{"compound": "hydroxylated monoclinic HfO2(-111), with 2.3 terminal OH and 2.3 bridging OH per nm²", "system": "Hf atom (in HfI3; bonded to 3 I, and to 3 O of the surface) of reacted HfI4 (split into HfI3 (on Hf and O) and I (on Hf)), coverage 0.76 per nm²", "method": "r2SCAN ΔSCF on r2SCAN+rVV10 geometries", "remark": "its lab check passed, but had no case like this; its calibration, in a metal, may not carry over; other products may be lower; less sure for a transition metal in a compound", "core-level Hf 4f7/2 binding energy (from the vacuum level of the adsorbate-free surface, calibrated to one measured line) [eV]": 21.87}